PBE predicts that ilmenite-type zinc metagermanate [R-3, no. 148] (-2% uniaxial strain along [1-100]) has an energy relative to the unstrained cell of 2.980 meV/atom and a uniaxial stress, positive in tension of -4.503 GPa.
PET-OMat-S (machine-learned potential) predicts that ScVAlAs [Pm, no. 6] (+2.25% shear strain between [100] and [010]) has an energy relative to the unstrained cell of 1.361 meV/atom and a shear stress of 1.137 GPa.
SevenNet-l3i5+D3(BJ) (machine-learned potential) gives SnSiO4 [P2_1, no. 4] (+0.5% biaxial strain in the (010) plane) an energy relative to the unstrained cell of 0.137 meV/atom and a mean in-plane stress, positive in tension of 0.293 GPa.
PET-OMat-S (machine-learned potential) predicts that Fe2Pt3Ni3 [Pmm2, no. 25] (+1.6% biaxial strain in the (001) plane) has an energy relative to the unstrained cell of 6.697 meV/atom and a mean in-plane stress, positive in tension of 5.127 GPa.
LDA gives layered lithium cobaltate (+4.5% uniaxial strain along [0001], other dimensions held) an energy relative to the unstrained cell of 10.34 meV/atom and a uniaxial stress, positive in tension of 9.370 GPa.
PET-OMat-S (machine-learned potential) gives CuInSTe [I212121] (+2.4% shear strain between [100] and [010]) an energy relative to the unstrained cell of 1.491 meV/atom and a shear stress of 0.784 GPa.
PET-OMAD-S (machine-learned potential) predicts that InGaAsSb [Pmm2, no. 25] (+1.5% biaxial strain in the (001) plane, other dimensions held) has an energy relative to the unstrained cell of 4.208 meV/atom and a mean in-plane stress, positive in tension of 1.526 GPa.
r2SCAN+D3(BJ)-ATM predicts that KLiAu2S2 [Amm2, no. 38] (+0.8% biaxial strain in the (001) plane) has an energy relative to the unstrained cell of 0.377 meV/atom and a mean in-plane stress, positive in tension of 0.300 GPa.
PET-OMAD-S (machine-learned potential) predicts that Li2VBiO6 [R3] (+2% biaxial strain in the (0001) plane, other dimensions held) has an energy relative to the unstrained cell of 6.954 meV/atom and a mean in-plane stress, positive in tension of 4.936 GPa.
EAM (force field) gives CoFe3 [P4/mmm, no. 123] (-1.5% biaxial strain in the (001) plane) an energy relative to the unstrained cell of 2.747 meV/atom and a mean in-plane stress, positive in tension of -2.483 GPa.
PET-OMAD-S (machine-learned potential) gives Cd3SSeTe [P3m1, no. 156] (-1% biaxial strain in the (11-20) plane) an energy relative to the unstrained cell of 1.314 meV/atom and a mean in-plane stress, positive in tension of -0.741 GPa.
PBEsol gives Ga4P3As [Amm2] (+1.5% uniaxial strain along [100]) an energy relative to the unstrained cell of 1.858 meV/atom and a uniaxial stress, positive in tension of 1.903 GPa.